1. ordered W$_{0.25}$Mo$_{0.75}$S$_{2}$ in Cm, no. 8: LDA (remark: doubtful: it includes the strain energy of another functional's geometry) formation energy per atom -1.08 eV/atom
2. Bi$_{2}$Sn$_{6}$AuPd in P2, no. 3: LDA (remark: doubtful: it includes the strain energy of another functional's geometry) formation energy per atom -0.13 eV/atom
3. Zn$_{2}$MgCd$_{3}$S$_{4}$Se$_{2}$ in P3m1, no. 156: LDA formation energy per atom -0.78 eV/atom
4. SnCsIBr$_{2}$ perovskite in P4/mmm, no. 123: rSCAN formation energy per atom -1.33 eV/atom
5. HfZrTa2Se8 in P2/m: r2SCAN (remark: doubtful: it includes the strain energy of another functional's geometry) formation energy per atom -1.21 eV/atom
6. PtNiSi2 in P4mm: LDA formation energy per atom -0.56 eV/atom
7. ordered W$_{0.5}$Mo$_{0.5}$STe in Cm, no. 8: LDA (remark: doubtful: it includes the strain energy of another functional's geometry) formation energy per atom -0.58 eV/atom
8. ordered Hf$_{0.5}$Zr$_{0.5}$Se$_{3}$, two-dimensional (2D) nanosheet: WC formation energy per atom -1.06 eV/atom
9. PtPdRb$_{4}$C$_{4}$ in C2/m, no. 12: LDA (remark: doubtful: it includes the strain energy of another functional's geometry) formation energy per atom 0.03 eV/atom
10. WTaS3Se in Pm: r2SCAN (remark: doubtful: it includes the strain energy of another functional's geometry) formation energy per atom -0.95 eV/atom
11. Mo$_{2}$WS$_{3}$Se$_{3}$, two-dimensional (2D) nanosheet: LDA (remark: doubtful: it includes the strain energy of another functional's geometry) formation energy per atom -0.84 eV/atom
12. Al$_{6}$PAs$_{5}$ in Pm, no. 6: PET-MAD-S 1.6 (machine-learned potential) formation energy per atom -0.63 eV/atom
13. InAl$_{5}$As$_{5}$P in Cm, no. 8: PBEsol (remark: doubtful: it includes the strain energy of another functional's geometry) formation energy per atom -0.40 eV/atom
14. scandia in R-3c, no. 167: LDA (remark: doubtful: it includes the strain energy of another functional's geometry) formation energy per atom -3.91 eV/atom [experiment: Sc2O3 (Ia-3): formation enthalpy -1909.9 kJ/mol (298 K)]
15. ordered WSe$_{1.5}$Te$_{0.5}$ in Pmc2$_{1}$, no. 26, two-dimensional (2D) nanosheet, layer count 1: PBE+D3(BJ) formation energy per atom -0.30 eV/atom
16. BiRu$_{3}$Hf$_{3}$P$_{2}$ in P-6, no. 174: PET-OMat-S (machine-learned potential) formation energy per atom -0.68 eV/atom